HSE06 predicts that interstitial C in ZrO2 in Pca21 has a nearest-neighbour distance dNN of C (neighbour: O), charge +4 of 1.27 Å, a nearest-neighbour distance dNN of C (neighbour: O), charge +2 of 1.30 Å, a nearest-neighbour distance dNN of C (neighbour: O), charge 0 of 1.30 Å, a nearest-neighbour distance dNN of C (neighbour: O), charge -1 of 1.37 Å and a nearest-neighbour distance dNN of C (neighbour: O), charge -2 of 1.38 Å.